Computed values

* 3C-SiC (F-43m) with In on 3.7% of the C sites (1.8×10²¹ cm⁻³), periodic array of neutral dopants, at the undoped r2SCAN lattice, no spin-orbit coupling: DFT (r2SCAN) (remark: not checked against measurements) percentage contribution of indium to the conduction band minimum (CBM) 7.4 %, CB edge exchange splitting (minority spin minus majority spin) 0.011 eV